Calculated properties

YbCrO3 (space group Pnma), (001) surface, ending in 2 O over O; r²SCAN; atom-projected moment m of the Yb atoms closest to the surface 0.76 μB; atom-projected moment m of the Cr atoms closest to the surface 2.01 μB
cubic Co3NiSi8 (space group Pm-3m), interchange of one Co atom and one Ni atom, charge: 0; r²SCAN; total energy change on exchanging the positions of two nearby atoms 0.04 eV
m-hafnium dioxide, complex formed by Ta substituting for Hf and Ca substituting for Hf (TaHf–CaHf); HSE (remark: the host may rearrange around Ca_Hf–Ta_Hf(+1)); E(+/−) - E_VBM 0.97 eV; E_CBM - E(+/−) 4.71 eV
wurtzite ZnO (space group P63mc), Cl on O's site next to Mg on Zn's site; r²SCAN; binding energy of the complex (isolated defects minus complex) for (Cl_{O}–Mg_{Zn})⁺ formed from Cl_{O}⁺ + Mg_{Zn}⁰ -0.12 eV
VInO3 (space group C2/c), configurationally random alloy; r²SCAN+U; formation energy per atom -2.17 eV atom⁻¹
rock salt potassium hydride, Ca substituting for K (CaK); HSE; E(+/0) - E_VBM 4.36 eV; E_CBM - E(+/0) 0.14 eV
(010) orthorhombic Fe3Ni2Pd surface (space group Cmmm), FeNi termination above FeNi; r²SCAN; work function φ 4.40 eV
(01-12) trigonal SrCu2GeS4 surface (space group P3221), S termination above CuS; r²SCAN; half the trace of the surface stress tensor (tensile positive) 0.2 N/m